Simulation summary

According to r2SCAN+D3(BJ), a (100)-oriented film of AlNaSi (about 8 Å thick, with Tl for the outermost Al) (remark: doubtful) has a DOS within ~0.2 eV of EF of 0.329 states/eV per atom.
According to rev-vdW-DF2, trigonal ordered Ge0.5SiSn0.5C (space group No. 156) has a DOS within ~0.4 eV of EF of 0.129 states/eV per atom.
According to LDA+SOC, Ge incorporated on the As sublattice in hexagonal PtAs (space group No. 194) (25% Ge) has a DOS within ~0.4 eV of EF of 0.449 states/eV per atom.
At the MACE-MPA-0 (machine-learned potential) level, a neutral O vacancy (site 3 of 5) in monoclinic SiO2 (silicon dioxide) (space group No. 5) (24-atom cell, O-rich) shows a ΔEf of 6.14 eV.
According to r2SCAN meta-GGA, monoclinic ordered YTa0.5Nb0.5O4 (space group No. 5) has an effective mass of electrons of 3.10 m₀.
At the DFT (PBEsol) level, VMo2GeSi5 (space group Cm) shows a theoretical band gap of 0.00 eV.
According to DFT (PBE), the (100) surface of MgZnF4 (space group Cmmm) (6.7 Å film) has a CBM depth below vacuum of 4.79 eV.
At the DFT (PBE) level, Si substituting for Al in Al (space group Fm-3m) (1 in 27) (remark: doubtful: it includes the strain energy of another functional's geometry) shows a ΔE_sub of 0.52 eV.
According to DFT (PBEsol), orthorhombic Ga2CoFe5Ti4 (space group No. 38) (remark: doubtful) has a DOS within ~0.4 eV of EF of 0.805 states/eV per atom, a spin polarisation near the Fermi level of -3.34 % and a maximum site-projected spin moment of 1.821 Bohr magnetons.
At the DFT (PBE) level, neutral O in an interstitial position in hexagonal lanthanum(III) chloride (space group No. 176) (24-atom cell, La-rich) (remark: doubtful: it includes the strain energy of another functional's geometry) shows a ΔEf of 0.88 eV.
According to PBE+D3(BJ), triclinic ordered Bi3SbSe0.5S0.5Te5 (space group No. 1) has an E_form of -0.22 eV per atom.
At the SevenNet-0 (machine-learned potential) level, monoclinic YNbO4 (yttrium niobate) (space group No. 4) shows a lowest zone-center optical phonon frequency (negative if imaginary) of 75.33 cm⁻¹.